At the HSE06 level, substitutional H on the P site (HP) in ZB indium(III) phosphide (charge-neutral defect, H relaxed from the lattice site to an interstitial-like position next to a vacancy) shows an on-site force constant of H (softest direction) of 1.3 eV/Å², an on-site force constant of H (intermediate direction) of 1.6 eV/Å² and an on-site force constant of H (stiffest direction) of 3.5 eV/Å².
According to PBEsol, interstitial H (Hᵢ) in wurtzite zinc(II) oxide (q = +1) (remark: its small supercell probably lowers the symmetry; rough, as an atom is too loosely held to be harmonic) has an on-site force constant of H (softest direction) of 1.2 eV/Å², an on-site force constant of H (intermediate direction) of 1.2 eV/Å² and an on-site force constant of H (stiffest direction) of 44.6 eV/Å².
At the r2SCAN level, interstitial H (Hᵢ) in 3C-carborundum (q = +1) (remark: rough, as an atom is too loosely held to be harmonic; its structure depends on the supercell's size) shows an on-site force constant of H (softest direction) of 0.9 eV/Å², an on-site force constant of H (intermediate direction) of 3.3 eV/Å² and an on-site force constant of H (stiffest direction) of 25.9 eV/Å².
According to HSE06, H on Sb's site in zinc-blende GaSb (F-43m) (charge -2, H relaxed off the site, like an interstitial beside a vacancy) (remark: from a small supercell, whose images affect the defect strongly; rough, as an atom is too loosely held to be harmonic) has an on-site force constant of H (softest direction) of 0.8 eV/Å², an on-site force constant of H (intermediate direction) of 1.9 eV/Å² and an on-site force constant of H (stiffest direction) of 10.1 eV/Å².